Relaxed structures from a DFT study of the reaction Hf-O + H2 → Hf-H + H-O of one molecule with one Hf-O bond in amorphous Hf2Si2O5N2

They can include metastable forms, forms that only their symmetry keeps from distorting, and reference structures, such as a clean host or a free molecule. Many lattices were held, and may come from another functional. Learned potentials proposed many of the starting structures, and made any amorphous part.

A cell of the film after the reaction (2 H, 20 Hf, 20 N, 50 O and 20 Si atoms), relaxed in r2SCAN+rVV10:
112
Lattice="11.173 -0.1768 -0.0694 -0.1798 10.9036 -0.0753 -0.0705 -0.0753 11.4822" pbc="T T T"
O 7.639 0.897 0.123
O 3.365 8.674 0.227
O 4.837 5.031 0.499
O 9.588 6.162 0.472
N 5.768 7.531 0.648
Hf 9.783 8.313 0.683
O 0.649 4.679 0.944
O 4.135 0.195 0.998
O 10.307 10.21 1.033
N 6.541 3.284 1.108
Hf 3.78 6.705 1.103
Si 7.402 1.889 1.43
O 6.913 9.865 1.507
O 1.337 1.473 1.619
Si 6.72 8.256 1.823
O 8.905 2.139 2.036
O 0.024 7.629 2.005
Si 0.362 0.255 2.108
O 8.267 7.734 2.067
O 3.143 4.958 2.207
Hf 1.817 3.477 2.255
Hf 10.465 5.483 2.309
O 3.592 2.408 2.505
Hf 4.988 3.955 2.497
Hf 3.202 0.446 2.741
O 6.527 1.264 2.67
N 3.184 7.606 2.908
N 1.243 10.132 2.852
O 8.704 5.169 3.036
O 5.739 5.741 2.979
N 11 3.589 3.136
Si 9.936 2.296 3.242
O 10.752 0.811 3.347
Hf 1.284 8.093 3.547
N 6.197 8.318 3.467
Si 4.487 8.327 3.674
Hf 7.385 6.38 3.83
N 4.274 10.027 3.771
Hf 6.35 10.665 3.819
O 2.108 3.646 4.31
O 5.356 3.582 4.442
N 0.1 6.408 4.51
O 8.327 -0.052 4.633
O 10.669 8.761 4.616
O 9.375 2.393 4.778
N 2.571 0.878 4.895
Hf 0.528 10.715 4.933
H 3.666 6.908 5.184
Hf 0.095 4.308 5.319
O 8.74 7.01 5.29
O 4.296 7.648 5.272
O 1.909 9.199 5.314
Si 2.257 2.437 5.411
Si 10.316 7.379 5.417
O 5.746 0.768 5.576
Si 9.039 0.982 5.653
Si 5.666 4.345 5.799
N 6.781 5.65 5.784
Hf 3.633 10.192 5.79
O 0.768 2.563 6.056
N 10.418 0.27 6.289
O 4.35 5.337 6.369
O 3.252 2.987 6.563
O 1.727 5.191 6.578
O 5.576 9.274 6.626
O 8.019 1.555 6.751
Si 6.387 1.529 6.904
N 10.151 4.641 6.973
Hf 5.643 7.262 7.007
N 5.882 3.2 7.066
Si 3.12 4.502 7.056
Hf 8.421 5.872 7.195
N 10.31 7.389 7.192
H 3.412 9.057 7.372
O 3.749 0.437 7.547
O 7.568 7.764 7.848
Si 10.822 0.369 7.923
Hf 0.566 6.145 7.955
O 1.248 0.19 8.148
O 6.186 0.705 8.28
O 7.961 3.978 8.407
O 6.202 5.682 8.406
Si 6.319 4.029 8.504
Hf 4.915 9.956 8.467
O 1.851 7.504 8.551
O 9.76 10.182 8.637
O 10.625 1.76 8.687
O 3.249 4.562 8.651
Si 2.692 0.526 8.797
Hf 9.964 3.533 8.839
O 4.999 7.848 8.842
Hf 9.344 8.338 8.858
O 2.976 1.99 9.389
O 8.953 6.224 9.409
N 0.386 4.922 9.58
Si 3.584 3.427 9.793
N 3.004 10.19 9.786
N 5.364 3.52 9.877
Hf 6.407 7.458 10.256
Hf 1.758 8.227 10.314
O 10.861 8.162 10.404
N 5.583 9.805 10.529
O 9.197 3.768 10.701
N 8.045 8.796 10.742
Si 8.776 5.298 10.768
O 7.119 5.388 10.935
O 2.561 3.799 11.025
Si 1.354 4.986 10.988
N 2.129 6.462 11.249
Si 3.994 9.99 11.199
Si 6.007 4.181 11.336
Si 7.036 10.144 11.353

A cell of the film with the gas or its products, at a minimum along the reaction's path (2 H, 20 Hf, 20 N, 50 O and 20 Si atoms), relaxed in r2SCAN+rVV10:
112
Lattice="10.8604 -0.0117 -0.0561 -0.0153 11.3344 -0.1012 -0.0542 -0.1021 10.9051" pbc="T T T"
Hf 2.661 7.025 -0.025
Hf 5.606 2.85 0.144
Si 5.981 10.561 0.13
N 9.406 4.731 0.209
O 7.507 9.754 0.156
O 3.481 3.293 0.258
O 7.536 6.89 0.511
H 3.656 9.042 0.48
Hf 9.436 10.947 0.487
O 1.035 5.932 0.655
Hf 10.512 3.139 0.872
Si 0.044 7.215 1.001
Hf 5.578 5.956 1.079
H 3.528 8.704 1.149
Si 8.6 5.76 1.23
O 9.959 1.242 1.495
O 1.192 8.288 1.49
O 7.14 2.563 1.567
O 1.397 2.429 1.755
N 5.681 10.371 1.789
O 4.416 1.326 1.912
O 3.624 6.459 1.864
N 5.108 4.115 2.048
N 9.694 6.822 2.072
O 9.141 9.826 2.129
Hf 3.275 2.965 2.282
O 7.506 5.088 2.268
Hf 7.209 9.158 2.272
Si 6.632 3.675 2.612
Si 4.474 11.234 2.599
O 3.163 10.296 2.681
O 10.249 3.623 2.827
O 6.219 7.4 2.837
O 0.574 10.725 3.157
Hf 1.735 9.056 3.282
Hf 0.615 1.365 3.367
O 2.662 4.495 3.417
Si 3.146 6.007 3.389
Si 9.818 7.169 3.745
O 2.638 1.529 3.895
O 1.979 7.027 3.874
O 7.303 10.284 3.912
O 8.308 7.893 4.065
Hf 9.509 10.202 4.149
O 6.583 3.464 4.221
O 4.818 0.266 4.332
N 10.769 8.467 4.309
Si 10.313 4.169 4.356
Si 6.844 7.174 4.351
N 9.9 0.889 4.534
O 4.362 6.317 4.46
N 10.293 5.823 4.637
O 0.764 3.244 4.94
O 7.291 5.783 4.956
O 3.456 8.803 5.055
Si 3.549 1.063 5.283
N 9.028 3.511 5.275
Si 7.47 4.231 5.376
O 5.96 8.05 5.418
Si 8.988 1.818 5.55
O 7.425 1.388 5.6
Si 4.391 7.51 5.589
Hf 6.463 11.055 5.724
O 2.516 11.196 5.731
O 3.309 2.688 5.914
Hf 0.851 6.921 5.88
O 8.536 10.194 5.982
Si 1.865 3.548 6.154
N 2.05 5.232 6.293
Si 2.806 9.685 6.383
O 4.835 1.031 6.53
N 1.473 8.71 6.775
N 6.955 4.038 6.958
O 9.607 1.47 7.128
N 4.005 6.981 7.137
Hf 5.273 2.87 7.398
N 4.119 9.831 7.431
N 1.286 2.889 7.627
Si 3.058 5.672 7.613
O -0.005 6.693 7.776
Hf 8.938 10.732 7.79
N 6.908 0.014 7.928
O 3.996 4.327 7.908
Si 10.629 2.412 8.075
O 0.225 10.641 8.137
O 9.611 3.689 8.376
Si 7.908 4.041 8.392
O 6.566 8.027 8.532
O 9.189 8.931 8.54
Hf 0.472 8.526 8.606
O 8.272 5.61 8.824
Hf 4.661 8.231 8.77
Hf 4.356 0.004 8.902
O 4.363 2.162 9.034
N 7.042 2.722 9.12
N 2.239 5.574 9.178
Si 7.177 1.03 9.284
Hf 2.596 3.456 9.376
Si 0.867 0.114 9.512
O 2.429 0.395 9.461
O -0.001 1.513 9.496
Hf 10.718 5.381 9.528
Hf 8.11 7.469 9.53
O 2.241 8.35 9.565
O 8.636 0.414 9.815
N 4.738 9.811 10.067
O 0.793 3.661 10.286
N 10.234 7.361 10.286
O 4.567 6.904 10.438
N 6.029 0.689 10.477
O 5.916 4.63 10.523
O 0.287 10.508 10.631

A cell of the film after the reaction (2 H, 20 Hf, 20 N, 50 O and 20 Si atoms), relaxed in r2SCAN+rVV10:
112
Lattice="10.8604 -0.0117 -0.0561 -0.0153 11.3344 -0.1012 -0.0542 -0.1021 10.9051" pbc="T T T"
Hf 5.625 2.953 0.074
O 7.457 9.756 0.061
Si 5.955 10.599 0.128
O 3.483 3.406 0.197
N 9.385 4.737 0.153
O 7.63 6.92 0.533
Hf 9.302 10.984 0.51
O 1.047 5.839 0.737
Hf 10.496 3.163 0.833
Hf 5.677 6.118 1.013
Si 0.06 7.154 0.979
H 5.656 8.172 1.07
Si 8.636 5.742 1.232
O 1.228 8.245 1.41
O 9.903 1.297 1.464
O 7.041 2.611 1.549
O 1.393 2.488 1.701
O 4.294 1.356 1.839
N 5.84 10.602 1.809
N 5.074 4.264 1.997
O 3.696 6.79 2.04
N 9.724 6.806 2.061
O 9.014 9.779 2.089
Hf 3.266 3.045 2.212
H 4.106 7.682 2.158
Hf 7.063 9.041 2.176
O 7.553 5.094 2.275
Si 4.493 11.276 2.534
Si 6.573 3.759 2.583
O 3.287 10.17 2.578
O 10.228 3.653 2.781
O 6.242 7.312 3.049
O 0.563 10.749 2.953
Hf 1.695 9.117 3.151
Hf 0.594 1.373 3.286
O 2.644 4.632 3.305
Si 3.174 6.088 3.562
Si 9.856 7.176 3.721
O 2.6 1.552 3.85
O 2.046 7.162 3.968
O 7.201 10.114 3.954
O 8.393 7.891 4.134
Hf 9.425 10.152 4.089
O 6.527 3.53 4.193
N 10.793 8.508 4.228
O 4.784 0.318 4.258
Si 10.306 4.182 4.313
N 9.905 0.845 4.458
Si 6.957 7.183 4.503
N 10.343 5.831 4.6
O 4.379 6.3 4.628
O 0.764 3.265 4.875
O 7.433 5.776 5.045
Si 3.527 1.073 5.222
N 9.027 3.491 5.22
O 3.649 8.854 5.191
O 7.426 1.381 5.443
Si 7.471 4.203 5.358
Si 8.992 1.791 5.456
O 6.07 7.97 5.628
Hf 6.451 11.079 5.646
Si 4.478 7.521 5.737
O 2.515 11.182 5.662
O 3.278 2.703 5.882
Hf 0.856 6.952 5.85
O 8.567 10.214 5.949
Si 1.831 3.559 6.115
N 2.054 5.244 6.246
O 4.821 1.047 6.439
Si 2.804 9.708 6.4
N 1.455 8.731 6.741
N 6.91 3.985 6.924
O 9.575 1.457 7.05
Hf 5.204 2.851 7.341
N 3.976 7.01 7.251
N 1.219 2.889 7.569
Si 3.024 5.674 7.599
N 3.955 9.913 7.612
O 10.807 6.697 7.655
N 6.933 0.062 7.831
Hf 8.918 10.756 7.757
O 3.943 4.325 7.911
Si 10.557 2.416 8.009
O 0.227 10.647 8.155
O 9.536 3.694 8.303
Si 7.837 4.062 8.369
O 9.161 8.924 8.499
Hf 0.429 8.526 8.559
O 6.453 8.043 8.682
O 8.243 5.639 8.777
Hf 4.535 8.312 8.898
O 4.288 2.165 8.984
Hf 4.162 0.043 9.094
N 6.987 2.744 9.122
N 2.112 5.542 9.105
Si 7.114 1.034 9.222
Hf 2.532 3.414 9.325
O 10.714 1.52 9.389
Hf 10.627 5.349 9.429
Hf 8.082 7.516 9.515
O 2.208 8.336 9.54
Si 0.739 0.153 9.561
O 2.276 0.565 9.635
O 8.553 0.413 9.795
O 0.732 3.647 10.205
N 10.294 7.311 10.245
N 4.582 9.847 10.24
N 5.949 0.711 10.403
O 4.397 6.784 10.418
O 6.037 4.731 10.501
Hf 2.471 6.819 10.731
O 0.146 10.528 10.651

A cell of the film with the gas or its products, at a minimum along the reaction's path (2 H, 20 Hf, 20 N, 50 O and 20 Si atoms), relaxed in r2SCAN+rVV10:
112
Lattice="11.173 -0.1768 -0.0694 -0.1798 10.9036 -0.0753 -0.0705 -0.0753 11.4822" pbc="T T T"
O 7.874 0.808 0.131
O 3.463 8.716 0.22
O 4.914 4.958 0.413
O 9.681 6.117 0.536
N 5.83 7.487 0.519
Hf 9.876 8.277 0.753
O 4.18 0.289 0.899
N 6.662 3.212 1.016
O 0.769 4.65 0.97
Hf 3.887 6.682 1.109
O 10.354 10.174 1.143
Si 7.573 1.856 1.385
O 6.951 9.791 1.491
O 1.357 1.476 1.678
Si 6.747 8.155 1.749
O 9.032 2.133 2.088
O 3.259 4.923 2.148
O 0.105 7.624 2.095
O 8.309 7.689 2.053
Si 0.419 0.238 2.202
Hf 1.904 3.458 2.296
O 3.67 2.406 2.448
Hf 5.099 3.912 2.407
Hf 10.585 5.466 2.379
O 6.672 1.22 2.584
Hf 3.293 0.419 2.704
O 5.922 5.684 2.844
N 3.266 7.573 2.916
N 1.344 10.141 2.91
O 8.824 5.177 3.079
N 11.051 3.548 3.257
Si 9.976 2.241 3.384
N 6.232 8.233 3.389
O 10.825 0.769 3.462
Hf 1.421 8.139 3.647
Hf 6.489 10.542 3.622
N 4.391 10.007 3.69
Hf 7.477 6.404 3.802
Si 4.535 8.271 3.773
O 2.256 3.749 4.326
O 5.43 3.624 4.374
N 0.186 6.421 4.58
O 8.173 10.654 4.628
O 10.844 8.829 4.74
N 2.82 0.946 4.769
O 9.298 2.204 4.882
Hf 0.699 10.853 5.079
O 5.789 0.824 5.243
Si 2.412 2.456 5.319
O 8.83 7.064 5.3
O 2.097 9.313 5.338
Hf 0.234 4.345 5.363
O 4.429 7.933 5.381
Si 10.409 7.434 5.465
Si 5.726 4.422 5.712
Hf 3.928 10.345 5.714
Si 9.01 0.777 5.778
O 0.86 2.371 5.835
N 6.837 5.726 5.757
O 4.405 5.345 6.301
N 10.445 0.165 6.484
Si 6.24 1.553 6.639
O 3.312 2.963 6.564
O 1.792 5.146 6.625
O 5.939 9.318 6.779
O 7.835 1.224 6.854
N 5.986 3.24 6.934
Hf 5.646 7.299 6.906
Si 3.222 4.496 7.023
N 10.245 4.681 6.966
Hf 8.493 5.918 7.17
N 10.376 7.416 7.244
H 2.022 10.01 7.214
O 2.411 0.074 7.284
H 3.681 9.288 7.364
O 5.185 0.751 7.622
Hf 0.656 6.171 7.977
O 7.643 7.681 7.999
Si 10.594 0.302 8.176
O 8.016 3.988 8.347
Si 6.375 4.01 8.423
O 6.199 5.654 8.389
O 1.905 7.597 8.536
Hf 5.083 9.88 8.507
O 3.364 4.533 8.617
O 10.411 1.81 8.655
O 5.034 7.816 8.816
O 9.311 10.227 8.753
Hf 9.999 3.624 8.856
Hf 9.405 8.316 8.944
Si 2.404 0.439 8.964
O 0.818 0.096 9.093
O 3.005 1.917 9.184
O 9.069 6.161 9.457
N 0.487 4.943 9.593
Si 3.642 3.336 9.704
N 3.131 10.168 9.703
N 5.442 3.402 9.786
Hf 6.515 7.287 10.13
Hf 1.845 8.213 10.352
O 10.946 8.162 10.457
N 5.695 9.934 10.506
O 9.268 3.737 10.734
Si 8.862 5.267 10.833
N 8.111 8.681 10.791
O 2.626 3.707 10.94
O 7.191 5.317 10.889
Si 1.466 4.949 10.994
N 2.248 6.432 11.238
Si 4.087 10.033 11.164
Si 6.077 4.089 11.255
Si 7.166 10.078 11.351
